compound & space group & case & method & result \\
\hline
Al1 La3 O9 Ti2 & P4/mmm & at a pressure of 16 GPa & GGA-PBE & density of states within about 0.4 eV of the Fermi level 0.247 states/eV per atom \\
C3 Ge3 Si4 Sn2 & Cm & biaxially strained by -2.4% in the (010) plane & SCAN & density of states within about 0.4 eV of the Fermi level 0.090 states/eV per atom \\
Co2 Ni1 Ru1 Si8 & C2/m & biaxially strained by +2% in the (100) plane & r²SCAN & density of states within about 0.4 eV of the Fermi level 0.347 states/eV per atom; mean in-plane stress, positive in tension 6.157 GPa \\
RuPtPd4Si6 & I-42m & - & GGA-PBEsol & density of states within about 0.4 eV of the Fermi level 0.579 states/eV per atom \\